Simulation summary

gas-phase ion-pair formation e⁻ + InMe3(OH2) → InMe2(OH2)⁺ + CH3⁻ + e⁻
functional: B2GP-PLYP-D3(BJ)//ωB97X-D3(BJ)
remark: not checked against measurements
thermochemical threshold E$_{th}$(0 K): 7.88 eV